Simulation summary

compound & space group & method & remark & ω_max(Γ) [1/cm] \\
\hline
gallium monochloride (GaCl) & Cmcm & r2SCAN+rVV10 & without LO-TO splitting & 163 \\
ScHO & I41md & r2SCAN & without LO-TO splitting & 1514 \\
LiCuZrS3 & P21/m & r2SCAN+rVV10 & without LO-TO splitting & 363 \\
KNa(N3)2 & P4/mcc & PBEsol & without LO-TO splitting & 2128 \\